Calculated properties

Calculations on ferroelectric orthorhombic hafnium(IV) oxide with GGA-PBE yield an energy relative to the P21/c structure of 26.37 meV/atom.